Computed values

crystal & system & theory & remark & result \\
\hline
SiOCH model surface of methylated a-SiO2 (2.8 Si-CH3/nm², 1.4 OH/nm²) & reaction OH* + BuPO3H2 → O2P(OH)Bu* + H2O (BuPO3H2 = butylphosphonic acid), 10 Pa gas pressure, 1.45 nm² cell & transition-state theory on ωB97M-V//r2SCAN+rVV10 & r2SCAN+rVV10 missed its lab check on sticking probabilities; one patch of a glass that a learned potential made; the slab may have a lower form & E_a(from adsorbed state, 250 °C) in the Arrhenius rate law 0.79 eV; log k (base 10, k in s⁻¹) for the surface reaction from the adsorbed state at 250 °C 4.1; log10 of the backward rate constant (s⁻¹) at 250 °C 7.7; base-10 logarithm of the reactive sticking coefficient, 250 °C -3.8 \\
amorphous Si3N4 with 4.3 NH2 and 4.3 NH per nm² & reaction [C5H7O2]* + Mo(PhEt)2 → [C5H7O2]Mo(PhEt)* + PhEt (Mo(PhEt)2 = bis(ethylbenzene)molybdenum) at a full inhibitor layer of acetylacetone (enol) (bound by Hacac + NH2* → C5H7O2* + NH3; 3.4 per nm²), 1.16 nm² cell, gas at 10 Pa & transition-state theory on HSE06-D3(BJ)//r2SCAN+rVV10 & not checked against measurements; from a constrained structure, not a true saddle; its edge-sharing tetrahedra may be unusually reactive; one patch of a glass that a learned potential made; the products lie above the transition state; the slab has a lower form; with estimated vibrations & E_a(from adsorbed state, 250 °C) in the Arrhenius rate law 2.12 eV; log k (base 10, k in s⁻¹) for the surface reaction from the adsorbed state at 250 °C -8.8; base-10 logarithm of the reactive sticking coefficient, 250 °C -20.3 \\